Simulation summary

| formula | space group | system | theory | remark | result | experiment |
|---|---|---|---|---|---|---|
| anatase titanium dioxide | - | - | PBEsol | - | E_f -3.14 eV/atom | formation enthalpy = -224.6 kcal/mol, or -3.247 eV/atom (anatase, 298 K) |
| HfSSi | P4/nmm | - | PBEsol | - | highest zone-center phonon frequency of the computed cell 436.6 1/cm | - |
| NiSi2 | I4/mcm | neutral Si vacancy, under +0.8% of biaxial strain in the (001) plane, 24-atom cell | PBEsol | - | average DOS within approximately ±0.4 eV of the Fermi level 0.326 states/eV per atom | - |
| titanium carbide Ti8C5 | R-3m | neutral C monovacancy (V_C) (site 3 of 3), 26-atom host supercell, C-rich regime | PET-OMat-S (machine-learned potential) | - | formation energy 1.89 eV | - |
| strontium lead titanium oxide SrPbTi2O6 | I-42m | - | MACE-MPA-0+D3(BJ) (machine-learned potential) | - | E_f -2.95 eV/atom | - |
| nitratine (sodium nitrate) | R-3c | neutral Na monovacancy (V_Na), 40-atom cell, μi = μi(pure element) | PBEsol | - | formation energy 4.81 eV | - |
| potassium sodium lithium selenide KNaLi2Se2 | P4mm | - | PBEsol0 | - | theoretical widest DOS gap near the Fermi level EF 3.674 eV; theoretical energy separation between the highest filled and lowest empty states 3.674 eV | - |
| CN5Nb2Ta4 | Pm | neutral N monovacancy (V_N) (site 3 of 5), 24-atom supercell | PBE | doubtful: the average over energy may be far from the value at the Fermi level itself, and can even change the other way | average DOS within approximately ±0.4 eV of the Fermi level 0.153 states/eV per atom | - |
| GaInSeTe | - | nanosheet | HSE06@PBE | doubtful | ionization potential 5.15 eV | - |
| GaAl3N4 | P-43m | C substituting for N, 6.25% C | PBEsol | - | net magnetic moment of the simulation cell (spin only) 0.999 Bohr magnetons; max. atomic spin moment ms 0.248 Bohr magnetons | - |
| Ga4NP3 | P-43m | - | PET-MAD-S 1.6 (machine-learned potential) | - | E_f -0.39 eV/atom | - |
| CoNi3Si8 | Pm-3m | neutral Co interstitial, 24-atom cell | LDA | - | average DOS within approximately ±0.4 eV of the Fermi level 0.227 states/eV per atom | - |